Simulation summary

With r2SCAN, with a core hole, we obtain for Sb(TeO3)Cl [Pnma] (element: Te) a mean Te 3d5/2 core-level binding energy from core-hole calculations of 575.15 eV and a ΔEB of Te 3d5/2 (max − min over sites) of 0.00 eV.